{"compound": "HfTi4C5", "space_group": "I4/m", "system": "neutral Hf vacancy, 40-atom cell", "method": "DFT-PBEsol", "density of states within about 0.4 eV of the Fermi energy [states/eV per atom]": 0.233}
{"compound": "Ti5Ru4Cu", "space_group": "P4/m, #83", "method": "HISS", "density of states within about 0.2 eV of the Fermi energy [states/eV per atom]": 0.451}
{"compound": "HfTa2Se6", "space_group": "C2/m, #12", "system": "isolated sheet, 1L", "method": "HISS", "calculated bandgap energy [eV]": 0.00}
{"compound": "Zr2Ni3CuGa2", "space_group": "P3m1", "system": "(11-20) surface, 8.2 Å film", "method": "DFT-r2SCAN", "calculated bandgap energy [eV]": 0.00}
{"compound": "Co8Fe3Ru3Ni2", "space_group": "Fmm2", "method": "DFT-PBEsol", "average distance from Ru to its 12 nearest neighbors [Å]": 2.489}
{"compound": "Cs2SrMnBr6", "space_group": "P-3m1, #164", "system": "(10-10) face, slab thickness = 6.7 Å", "method": "SOGGA", "ionization energy [eV]": 4.81}
{"compound": "Ag4In", "space_group": "I4/m", "method": "DFT-PBEsol", "atomic volume [Å3/atom]": 17.5}
{"compound": "SrAs", "space_group": "Immm, #71", "system": "(100) face, slab thickness = 13.7 Å", "method": "DFT-HSE06", "calculated smallest valence-to-conduction band gap at the same k-point [eV]": 0.902}
{"compound": "VCr3Pt12", "space_group": "Im-3m, #229", "method": "SCAN+rVV10", "density of states within about 0.4 eV of the Fermi energy [states/eV per atom]": 0.894, "spin polarization ratio near the Fermi energy [%]": 48.62, "maximum site-projected spin moment [μ_B]": 3.186}
{"compound": "MgCuAgGeO4", "space_group": "I-4, #82", "method": "DFT (LDA)", "density of states within about 0.4 eV of the Fermi energy [states/eV per atom]": 0.660}
{"compound": "AlCl3", "system": "tin incorporated on the aluminum sublattice in a sheet, substituted fraction x = 1/8", "method": "DFT-HSE06", "energy of substitution [eV]": 3.44}
{"compound": "MoVSe4", "space_group": "Pm", "method": "rev-vdW-DF2", "atomic volume [Å3/atom]": 19.9}
{"compound": "TiPd14Sn", "space_group": "P4/mmm, #123", "system": "neutral missing palladium atom (site 4 of 5), 32-atom supercell, elemental reference states", "method": "DFT-r2SCAN", "ΔEf [eV]": 1.02}
{"compound": "BaAu2SnSb", "space_group": "I-4m2, #119", "method": "DFT-r2SCAN", "density of states within about 0.2 eV of the Fermi energy [states/eV per atom]": 0.341}
{"compound": "Nb3WMo2Co7", "space_group": "R3m, #160", "system": "titanium incorporated on the molybdenum sublattice (8-fold site), substituted fraction x = 1/8", "method": "MACE-MPA-0 (machine-learned potential)", "energy of substitution [eV]": -0.21}
{"compound": "Na2ZnPH", "space_group": "P21/m, #11", "method": "DFT (LDA)", "electron band mass [mₑ]": 0.54}
{"compound": "tetragonal rutile VO2", "system": "molybdenum incorporated on the vanadium sublattice, substituted fraction x = 1/8", "method": "DFT (LDA)", "remark": "doubtful: it includes the strain energy of another functional's geometry", "energy of substitution [eV]": 1.51}
{"compound": "ordered Sn0.25Ge0.125Si0.625", "space_group": "P3m1, #156", "method": "DFT-r2SCAN", "cell parameter a [Å]": 4.051, "unit-cell parameter c [Å]": 26.86}
{"compound": "WCo2Pt", "space_group": "Cmcm, #63", "method": "DFT-PBEsol", "calculated bandgap energy [eV]": 0.00}
{"compound": "Te2O3F2", "space_group": "P-1, #2", "system": "selenium incorporated on the oxygen sublattice (site 3 of 3), substituted fraction x = 1/12", "method": "r2SCAN+D3(BJ)", "energy of substitution [eV]": 3.12}
{"compound": "Hf5Cu3", "space_group": "P4/mmm, #123", "method": "optPBE-vdW", "density of states within about 0.4 eV of the Fermi energy [states/eV per atom]": 0.767}
{"compound": "Y2FeIn8", "space_group": "Cmmm", "method": "MGGAC", "remark": "not the ground state; doubtful", "density of states within about 0.4 eV of the Fermi energy [states/eV per atom]": 0.457}
{"compound": "2H-WSe2", "system": "chromium incorporated on the tungsten sublattice, substituted fraction x = 1/8", "method": "SevenNet-0 (machine-learned potential)", "remark": "doubtful: it includes the strain energy of another functional's geometry", "energy of substitution [eV]": 0.71}
{"compound": "FeSeS", "space_group": "P21/c", "system": "(010) surface, 8.3 Å film", "method": "DFT-PBEsol", "surface energy per unit area [J/m2]": 1.36}